Calculated properties

- CrMnTi<sub>4</sub> (space group Cmmm), m/n superlattice, m = 1, n = 1: DFT-PBEsol cell volume per atom 14.3 Å^3/atom
- Au<sub>3</sub>Pt (space group R-3m): OFR2 (remark: doubtful: it includes the strain energy of another functional's geometry) formation energy 0.01 eV atom⁻¹
- Ga<sub>3</sub>AsSb<sub>2</sub> (space group F222): DFT-HSE06 mean density of states in a window of roughly ±0.4 eV centred on E<sub>F</sub> 0.328 states/eV per atom
- Sn<sub>2</sub>FeTaLa (space group Cmme), m/n superlattice, m = 1, n = 1: DFT-PBEsol mean density of states in a window of roughly ±0.4 eV centred on E<sub>F</sub> 0.733 states/eV per atom, spin polarization near the Fermi level -7.22 %, maximum atom-resolved spin moment 2.439 μB
- CaLaTeSe (space group P4mm), 2 + 2 superlattice: vdW-DF-cx (remark: doubtful: it includes the strain energy of another functional's geometry) formation energy -1.84 eV atom⁻¹
- Cu<sub>2</sub>V<sub>5</sub>Ta<sub>5</sub> (space group Pmma), m/n superlattice, m = 2, n = 2: PET-OMAD-S (machine-learned potential) cell volume per atom 14.9 Å^3/atom
- ZrTl3Cd3 (space group R3m), 2 + 2 superlattice: r²SCAN-L (remark: doubtful: it includes the strain energy of another functional's geometry) formation energy 0.03 eV atom⁻¹
- Sr2AgHgBi2 (space group P3m1), 2 + 2 superlattice: DFT-r2SCAN elastic-constant Debye temperature T<sub>D</sub> 158.3 K
- Sn2Ge2SeSTe2 (space group Pc), 2 + 2 superlattice: DFT-HSE06 theoretical band gap 0.70 eV
- Pt<sub>8</sub>CeLa (space group P4/nmm), m/n superlattice, m = 2, n = 2: DFT-PBEsol incompressibility 177 GPa
- tetragonal Cd1 Mg4 Ti2 Zn1 (space group P4/mmm, No. 123), 1 + 1 superlattice: TASK (remark: not the ground state) spin polarization near the Fermi level -20.96 %, maximum atom-resolved spin moment 1.521 μB
- Zr<sub>3</sub>Pb (space group I4/mmm): BLYP (remark: doubtful: it includes the strain energy of another functional's geometry) formation energy -0.05 eV atom⁻¹